DFT results

compound & symmetry & case & functional & remark & γ$_{surf}$ [J/m^2] \\
\hline
CaBiS2Cl & C2/m & (100) surface, 19.7 Å film & BEEF-vdW & doubtful: it includes the strain energy of another functional's geometry & 0.40 \\
hexagonal UPt$_{3}$(0001) & - & d$_{slab}$ = 7.4 Å & PBEsol+SOC & doubtful & 1.52 \\
Ba2CoN2 & I4/mmm & (001) surface, 6.3 Å film & DFT-LDA & - & 0.55 \\
Bi$_{2}$SSe$_{2}$(001) & Pnma, No. 62 & d$_{slab}$ = 11.5 Å & HSE06 hybrid DFT & - & 0.19 \\
Cs$_{2}$TlAs(010) & Amm2, No. 38 & d$_{slab}$ = 11.2 Å & DFT (PBEsol) & - & 0.24 \\
Hf$_{6}$CuAs$_{2}$(10$\bar{1}$0) & P$\bar{6}$2m, No. 189 & d$_{slab}$ = 6.3 Å & DFT (PBEsol) & - & 1.97 \\
SrIrNiZn(11$\bar{2}$0) & R3m, No. 160 & d$_{slab}$ = 4.2 Å & DFT (PBEsol) & - & 1.37 \\
silver aluminum diselenide(101) & P4$_{2}$/m, No. 84 & d$_{slab}$ = 17.2 Å & HSEsol & doubtful: it includes the strain energy of another functional's geometry & 0.35 \\
copper(II) niobate(100) & P$\bar{1}$, No. 2 & d$_{slab}$ = 10.9 Å & r²SCAN+D3(BJ) & not the ground state; doubtful: it includes the strain energy of another functional's geometry & 0.98 \\
Mg$_{2}$ZrTi(110) & P4mm, No. 99 & d$_{slab}$ = 10.5 Å & WC & doubtful: it includes the strain energy of another functional's geometry & 1.39 \\
NbRuP(010) & Pnma, No. 62 & d$_{slab}$ = 3.7 Å & MACE-MPA-0 (machine-learned potential) & - & 2.25 \\
La8Al2Ge & C2/m & (001) surface, 6.7 Å film & DFT (PBEsol) & - & 0.93 \\
In2GaTe2Se & Imm2 & (100) surface, 8.4 Å film & PET-OMAD-S (machine-learned potential) & - & 0.34 \\
Ti$_{2}$CuH$_{2}$(100) & I4/mmm, No. 139 & d$_{slab}$ = 6.2 Å & r2SCAN meta-GGA & - & 1.87 \\
Pd$_{2}$NiAu(110) & P4/mmm, No. 123 & d$_{slab}$ = 5.9 Å & EAM (force field) & - & 1.45 \\
Zr2RuGa3 & P63/mmc & (10-10) surface, 9.0 Å film & DFT (PBEsol) & - & 1.64 \\
rhombohedral KO$_{3}$I(11$\bar{2}$0) & - & d$_{slab}$ = 9.2 Å & MACE-MPA-0 (machine-learned potential) & - & 0.21 \\
Au$_{4}$Ag$_{3}$Al(110) & P4/mmm, No. 123 & d$_{slab}$ = 8.4 Å & EAM (force field) & - & 1.03 \\
KSrRhH$_{6}$(110) & F$\bar{4}$3m, No. 216 & d$_{slab}$ = 8.1 Å & r²SCAN+D3(BJ)-ATM & - & 0.55 \\
MgZn$_{4}$Se$_{4}$Te(010) & Imm2, No. 44 & d$_{slab}$ = 4.1 Å & DFT (PBEsol) & - & 0.34 \\
HfNiGe(110) & F$\bar{4}$3m, No. 216 & d$_{slab}$ = 12.3 Å & DFT (PBEsol) & - & 2.42 \\
RhCo$_{2}$Pt(100) & I$\bar{4}$m2, No. 119 & d$_{slab}$ = 3.7 Å & r2SCAN meta-GGA & - & 2.16 \\
Hg3SeTe2 & Imm2 & (010) surface, 6.8 Å film & HSE06 hybrid DFT & doubtful: it includes the strain energy of another functional's geometry & 0.14 \\
Rb2MgCl2Br2 & I4/mmm & (100) surface, 12.5 Å film & r2SCAN meta-GGA & - & 0.24 \\